the gas-phase reaction WCl5(PMe3) → WCl5 + PMe3 | PBE0-D3(BJ) (remark: this method missed its lab check; spin-orbit coupling is treated only roughly) | bond dissociation enthalpy at 298 K 153.9 kJ/mol | ΔS(298 K, 1 bar) for the reaction 165 J/(mol K)
the gas-phase reaction TaCl5(OH2) → TaCl5 + H2O | r²SCAN-D4//PBE0-D3(BJ) (remark: not checked against measurements) | bond dissociation enthalpy at 298 K 69.5 kJ/mol
the gas-phase reaction Hf(NH2)3(NMe2) → Hf(NH2)2(NMe2) + NH2 | PBE0-D3(BJ) (remark: not checked against measurements; a structure keeps a stray imaginary mode) | bond dissociation enthalpy at 298 K 423.5 kJ/mol | ΔS(298 K, 1 bar) for the reaction 157 J/(mol K)
gas-phase reaction Al(NMe2)2(OiPr) → Al(NMe2)(OiPr) + NMe2 | ωB97M(2)//PBE0-D3(BJ) (remark: not checked against measurements) | bond dissociation enthalpy at 298 K 383.0 kJ/mol
gas-phase reaction WF5(SH) → WF5 + SH | PBE0-D3(BJ) (remark: not checked against measurements) | bond dissociation enthalpy at 298 K 235.1 kJ/mol | ΔS(298 K, 1 bar) for the reaction 165 J/(mol K)
gas-phase reaction SiF(NMe2)3 → Si(NMe2)3 + F | PBE0-D3(BJ) | bond dissociation enthalpy at 298 K 653.4 kJ/mol | ΔS(298 K, 1 bar) for the reaction 152 J/(mol K)
gas-phase reaction MnCp(CO)2(N2) → MnCp(CO)2 + N2 | ωB97M-V//PBE0-D3(BJ) (remark: this method missed its lab check; unsure, as CCSD(T) disagrees; a ground state's spin is unsure) | bond dissociation enthalpy at 298 K 77.3 kJ/mol | Gibbs free energy change of the reaction at 298 K and 1 bar 26 kJ/mol | Gibbs free energy change of the reaction at 500 K and 1 bar -9 kJ/mol | Gibbs free energy change of the reaction at 700 K and 1 bar -44 kJ/mol
gas-phase reaction Zr(vinyl)Cl3 → ZrCl3 + vinyl | ωB97M-V//PBE0-D3(BJ) (remark: not checked against measurements) | bond dissociation enthalpy at 298 K 329.5 kJ/mol | Gibbs free energy change of the reaction at 298 K and 1 bar 280 kJ/mol | Gibbs free energy change of the reaction at 500 K and 1 bar 247 kJ/mol | Gibbs free energy change of the reaction at 700 K and 1 bar 214 kJ/mol
gas-phase reaction In(NH2) → In + NH2 | PBE0-D3(BJ) (remark: not checked against measurements; spin-orbit coupling is treated only roughly) | bond dissociation enthalpy at 298 K 289.7 kJ/mol | ΔS(298 K, 1 bar) for the reaction 107 J/(mol K)
the gas-phase reaction GeF3 → GeF2 + F | r²SCAN-D4//PBE0-D3(BJ) | bond dissociation enthalpy at 298 K 300.1 kJ/mol
gas-phase reaction Zr(NMe2)3(StBu) → Zr(NMe2)3 + StBu | ωB97M(2)//PBE0-D3(BJ) (remark: not checked against measurements) | bond dissociation enthalpy at 298 K 382.7 kJ/mol
the gas-phase reaction Pt(PF3)4 → Pt(PF3)3 + PF3 | PBE0-D3(BJ) (remark: not checked against measurements) | bond dissociation enthalpy at 298 K 123.2 kJ/mol | ΔS(298 K, 1 bar) for the reaction 217 J/(mol K)